crystal & case & theory & remark & O 1s XPS binding energy shift (initial-state approximation) referenced to the mean of all O sites in the defect-free film [eV] & initial-state O 1s core-level binding energy shift relative to the same atom in the defect-free structure [eV] \\
\hline
glassy InGaZnO4 & O atom (bonded to 1 In, 1 Ga and 1 Zn; 3.12 Å from the defect) at interstitial H (charge -1; as a hydroxyl; nearest metals Zn at 2.4 Å, Zn at 2.5 Å, Ga at 2.5 Å, Ga at 2.5 Å and In at 2.8 Å) & DFT (r2SCAN) & not checked against measurements; a learned potential made the glass; metals trap two of the electrons, and in HSE06 such forms are almost never as stable as charge +1; without the cell's charged background, about 0.2 eV higher per unit of positive charge; with the core hole its sign may differ & -0.60 & -0.10 \\